Simulation summary

[RPBE on r2SCAN geometries] RuTi (space group Pm-3m), Zr on Ti's site, rich limits set by the pure elements or spontaneous vacancies, ignoring other compounds (remark: not checked against measurements): solution energy of Zr under Ru-rich conditions, relative to bulk Zr = -0.97 eV, solution energy of Zr under Ti-rich conditions, relative to bulk Zr = 0.51 eV
[LAK on r2SCAN geometries] amorphous indium-gallium oxide (2:1 In:Ga), O atom (bonded to 4 In; 2.77 Å from the defect) at interstitial H (charge -1; as H on metal; nearest metals In at 1.8 Å, In at 1.8 Å, Ga at 3.0 Å, Ga at 3.1 Å and In at 3.3 Å) (remark: such values missed their lab check; a learned potential made the glass; usually not the lowest form at this charge): ¹⁷O quadrupole coupling C_Q (eQV_zz/h) = 2.99 MHz
[HSE06//r2SCAN+rVV10] 4H-SiC(0001), with one H on each top Si atom, after replacing 9.2 H per nm² by I, reaction H(surface) + HI(g) → I(surface) + H2(g), 0.98 nm² cell (remark: r2SCAN+rVV10 missed its lab check on metals; a rebuilt layer, which a real surface needn't reach; on the hexagonally stacked one of this polytype's two terraces): mean reaction energy between zero coverage and this coverage = 0.51 eV, mean reaction energy between 6.1 nm⁻² and this coverage = 1.76 eV
[RPBE//rev-vdW-DF2] reaction Ru(acac)2(CO)2* → Ru(acac)(CO)2* + acac* on Ru(0001) precovered with 4.4 C2H5 per nm², 1.59 nm² cell, acac: acetylacetonate (remark: the layer rearranges into a higher form than its reference, and a lower one may exist; the search may have missed a lower arrangement of the layer; a lower path may have been missed; the reactant is unbound in this method, so this means little): intrinsic activation energy of the surface step, from the adsorbed reactant = 1.44 eV
[optB86b-vdW on r2SCAN geometries] TaB2 (tantalum diboride) (space group P6/mmm, #191), niobium diffusing by the vacancy mechanism, replacing tantalum, with a tantalum-site vacancy as its partner (remark: not checked against measurements): solute–vacancy binding energy (positive = attractive) = -0.01 eV
[optB88-vdW//rev-vdW-DF2] surface step Ir(C2H4)2(acac)* → Ir(C2H4)2* + acac* on the Ir(100) surface, acac: acetylacetonate (remark: the same calculation in rev-vdW-DF2 missed its lab check; it probably has a faster way to split; DFT didn't follow the whole path): intrinsic activation energy of the surface step, from the adsorbed reactant = 0.28 eV, ETS − E(gas-phase reactant) = -3.19 eV
[ωB97X-D3(BJ)] the gas-phase ligand exchange Si(OCH3)4 + SiH3N(CH3)2 → Si(N(CH3)2)(OCH3)3 + SiH3OCH3: bond length r(Si–O) (reactant 1, reacting bond) = 1.63 Å, MBO(Si–O) for the reacting bond in the first reactant = 1.21, Hirshfeld charge q_Si in reactant 1 = 0.55 e, reacting Si-N bond distance in reactant 2 = 1.72 Å, MBO(Si–N) for the reacting bond in the second reactant = 1.11, net atomic charge of Si in the second reactant from Hirshfeld analysis = 0.34 e
[ωB97X-D3(BJ)] the gas-phase addition OsO4 + H2S → OsO3(OH)(SH): internuclear distance R(H-S) of the ruptured bond in the reaction product = 2.58 Å, residual H···S Mayer bond order in the product after cleavage of that bond = 0.00, r(Os–S) for the bond formed in the product = 2.32 Å, Os–S Mayer bond order in the product (new bond) = 1.07, r(H–O) for the bond formed in the product = 0.97 Å, H–O Mayer bond order in the product (new bond) = 0.95